Calculated properties

Compound; Space group; Case; Functional; Mean outward shift of the defect site's first shell of neighbours [Å]; Largest shift of a host atom [Å]
Ag1 Au2 Ga1 Sc4; R-3m; neutral vacancy on the Ag sublattice, cell size N_atoms = 32; r2SCAN; -0.057; 0.060
SrZrO3; C2/m; neutral Sr vacancy, 40-atom cell; PBEsol; 0.206; 0.604
Ba1 Ga2 Mg1 Zn2; P-3m1; neutral vacancy on the Ba sublattice, cell size N_atoms = 24; r2SCAN; -0.002; 0.045
CrSbSe; P213; neutral Sb vacancy, 24-atom cell; r2SCAN; -0.004; 0.218
Ag2 F8 In1 Ni1; P2/m; neutral vacancy on the F sublattice (next to 1 In and 1 Ni), cell size N_atoms = 24; r2SCAN+rVV10; 0.052; 0.742
La2Pt3NiSi4; P-4m2; neutral Pt vacancy (4-fold site), 30-atom cell; r2SCAN; 0.010; 0.132
Hf2 Pt9 Sb1; P4/mmm; neutral vacancy on the Pt sublattice (site 1 of 4), cell size N_atoms = 24; r2SCAN; -0.012; 0.049
As3 Sn3 Y10; P-62m; neutral vacancy on the Sn sublattice, cell size N_atoms = 32; r2SCAN; -0.033; 0.102